At the r²SCAN level, Co2 Fe2 Ni1 Pt1 [P4/mmm] shows a magnetic moment of 1.83 μB per atom.
At the PBEsol+SOC level, Ba2 Cu2 Mn1 O2 Se2 [I4/mmm] shows a magnetic moment of 0.52 μB per atom.
According to r²SCAN-L, Co1 Pd1 Pt2 [P4/mmm] has a magnetic moment of 0.74 μB per atom.
According to r²SCAN+rVV10, Fe1 Pb1 [P6/mmm] has a magnetic moment of 1.33 μB per atom.
At the PBEsol level, Bi3FeO [Pm-3m] (on the lattice of Bi3GaO) shows a magnetic moment of 0.56 μB per atom.
Experiment gives Bi1 Cr1 O3 (C2/c) a saturation moment per atom of 0.01 μB (in a saturating field, approximate weak net moment of antiferromagnet, below 120 K). According to DSH, Bi1 Cr1 O3 [R3c] has a magnetic moment of 0.00 μB per atom.
Experiment gives Au4 Mn1 (I4/m) a saturation moment per atom of 0.83 μB (macroscopic magnetization). At the PBEsol+SOC level, Au4 Mn1 [I4/m] shows a magnetic moment of 0.82 μB per atom.
At the rVV10 level, Mo1 S1 Se3 V1 [P3m1] shows a magnetic moment of 0.16 μB per atom.
According to HSE06, HfV2PtS8 [C2/m] has a magnetic moment of 0.17 μB per atom.
Experimentally, Fe3N (P6322) has a saturation moment per atom of 1.51 μB (average per Fe atom). According to rMS-RPBEl, Fe3N [P6322] has a magnetic moment of 1.66 μB per atom.
According to rVV10, Mo1 Pt1 S2 Te2 [P3m1] has a magnetic moment of 0.38 μB per atom.
At the PBEsol level, B8 Mn1 W3 [Fmmm] (remark: not the ground state) shows a magnetic moment of 0.27 μB per atom.